Crystal & Symmetry & Case & Functional & Remark & Result \\
\hline
TiRu3 & Pm-3m & on the lattice of TiCo3 & WC & - & frequency of the lowest Γ-point optical mode (negative values denote imaginary frequencies) 231.9 cm⁻¹ \\
Au$_{3}$Cu$_{2}$In & P$\bar{6}$m2, #187 & - & PBEsol & - & frequency of the lowest Γ-point optical mode (negative values denote imaginary frequencies) 35.76 cm⁻¹ \\
V$_{5}$Pd & Cmmm, #65 & [001] axis strained uniaxially by -1.5% & r2SCAN & - & frequency of the lowest Γ-point optical mode (negative values denote imaginary frequencies) 141.1 cm⁻¹ \\
Ba$_{2}$Ca$_{2}$Au$_{4}$As$_{3}$P & Cm, #8 & at 3 gigapascals & PET-MAD-S 1.6 (machine-learned potential) & - & frequency of the lowest Γ-point optical mode (negative values denote imaginary frequencies) 48.84 cm⁻¹ \\
chalcopyrite CuGaS$_{2}$ & - & [110] axis strained uniaxially by -3% & PET-OMat-S (machine-learned potential) & - & frequency of the lowest Γ-point optical mode (negative values denote imaginary frequencies) 74.18 cm⁻¹ \\
Si7Ge9 & P3m1 & +2.4% uniaxial strain along [0001], other dimensions held & r2SCAN & - & frequency of the lowest Γ-point optical mode (negative values denote imaginary frequencies) 39.73 cm⁻¹ \\
ZrSn$_{2}$S$_{4}$Se$_{2}$ & P3m1, #156 & [11$\bar{2}$0] axis strained uniaxially by +3% & HSE06+D3(BJ) & - & frequency of the lowest Γ-point optical mode (negative values denote imaginary frequencies) 26.58 cm⁻¹ \\
orthorhombic tridymite (SiO$_{2}$) & C222$_{1}$, #20 & -0.5% (001) biaxial strain & PBEsol & - & frequency of the lowest Γ-point optical mode (negative values denote imaginary frequencies) 39.68 cm⁻¹ \\
Y4Te3S4 & C2/m & +1.2% shear strain between [100] and [010] & PBEsol & - & frequency of the lowest Γ-point optical mode (negative values denote imaginary frequencies) -32.61 cm⁻¹; orientationally averaged electronic relative permittivity ε$_{r}$,∞ 9.167; polarization-averaged long-wavelength refractive index 3.028 \\
YIr$_{2}$GeP & I4mm, #107 & - & PET-OMat-S (machine-learned potential) & - & frequency of the lowest Γ-point optical mode (negative values denote imaginary frequencies) 71.84 cm⁻¹ \\
TaTi2Ru3 & P4/mmm & - & PET-OMAD-S (machine-learned potential) & - & frequency of the lowest Γ-point optical mode (negative values denote imaginary frequencies) 93.62 cm⁻¹ \\
BaIrNiCu & R3m, #160 & -0.8% (0001) biaxial strain & PET-OMat-S (machine-learned potential) & - & frequency of the lowest Γ-point optical mode (negative values denote imaginary frequencies) 52.02 cm⁻¹ \\
In$_{6}$BAs$_{7}$ & R3m, #160 & - & PET-MAD-S 1.6 (machine-learned potential) & - & frequency of the lowest Γ-point optical mode (negative values denote imaginary frequencies) 25.85 cm⁻¹ \\
Ca$_{2}$MgCo$_{2}$ & Immm, #71 & - & HSE06 & doubtful: the run may have ended in a false, metastable or unconverged electronic or spin state & frequency of the lowest Γ-point optical mode (negative values denote imaginary frequencies) -356.8 cm⁻¹ \\
cubic Nb$_{3}$Sn & - & [111] axis strained uniaxially by +2% & r2SCAN & - & frequency of the lowest Γ-point optical mode (negative values denote imaginary frequencies) 88.74 cm⁻¹ \\
KIrTe$_{2}$ & P6$_{3}$/mmc, #194 & - & MACE-MPA-0+D3(BJ) (machine-learned potential) & - & frequency of the lowest Γ-point optical mode (negative values denote imaginary frequencies) 26.50 cm⁻¹ \\
CaAg2 & Imma & +3% biaxial strain in the (010) plane & MACE-MPA-0 (machine-learned potential) & - & frequency of the lowest Γ-point optical mode (negative values denote imaginary frequencies) 51.24 cm⁻¹ \\
Ba$_{4}$P$_{2}$IBr & P2/m, #10 & - & r2SCAN+D4 & - & frequency of the lowest Γ-point optical mode (negative values denote imaginary frequencies) 49.03 cm⁻¹; orientationally averaged electronic relative permittivity ε$_{r}$,∞ 5.154; polarization-averaged long-wavelength refractive index 2.270 \\
Li$_{5}$H$_{4}$F & C2/m, #12 & - & PBEsol & - & frequency of the lowest Γ-point optical mode (negative values denote imaginary frequencies) 231.0 cm⁻¹ \\
zinc-blende BAs & - & [110] axis strained uniaxially by +1.6% & r2SCAN & - & frequency of the lowest Γ-point optical mode (negative values denote imaginary frequencies) 681.2 cm⁻¹ \\
PtGe$_{2}$ & Pnnm, #58 & -2% (001) biaxial strain & PBEsol & - & frequency of the lowest Γ-point optical mode (negative values denote imaginary frequencies) 73.07 cm⁻¹ \\
HfIrRhIn & I-4m2 & - & PBEsol & - & frequency of the lowest Γ-point optical mode (negative values denote imaginary frequencies) 121.0 cm⁻¹; e-ph resistivity at 300 K (I ∥ ab) 49.09 micro-ohm cm; ρ$_{ph}$(300 K) along c 3.521 micro-ohm cm; dimensionless electron–phonon coupling λ$_{el}$-ph 0.169; electronic mean free path ℓ at 300 K 18.68 nm \\
MgTlO$_{6}$Br & P312, #149 & at the lattice parameters of MgTlO$_{6}$I & PBEsol & - & frequency of the lowest Γ-point optical mode (negative values denote imaginary frequencies) 75.86 cm⁻¹ \\
Ca$_{2}$Zn$_{3}$Al & Cm, #8 & - & PET-OMAD-S (machine-learned potential) & - & frequency of the lowest Γ-point optical mode (negative values denote imaginary frequencies) 84.71 cm⁻¹ \\